First-principles data

compound, space group, functional, net magnetization [μB/atom]
Lu₂Mn₃Fe, "R3̄m, No. 166", r²SCAN, 0.00
EuPdPt2, R-3m, r²SCAN, 1.68
LaCuZnAs₂, "Cm, No. 8", r²SCAN+rVV10, 0.00
Rh₃In₁₁, "Pm, No. 6", r²SCAN, 0.00